| crystal | symmetry | case | functional | result |
|---|---|---|---|---|
| Cd2SeS | Pmn21 | (100) surface, 4.3 Å film | DFT-PBE | surface energy σ 0.24 J/m2 |
| Ti2InC | P63/mmc | neutral Ti-on-In antisite, 32-atom cell, from the pure elements | DFT-PBEsol | E_form 1.38 eV |